First-principles data

## Mg₃As₂ (space group Pn-3m), biaxial ε∥ = +2.4%, (001) plane
PET-OMat-S+D3(BJ) (machine-learned potential) results
remark: without LO-TO splitting
ω_max(Γ): 360 cm^-1

## PbCdSSe (space group R3m)
DFT (PBEsol) results
remark: without LO-TO splitting
ω_max(Γ): 203 cm^-1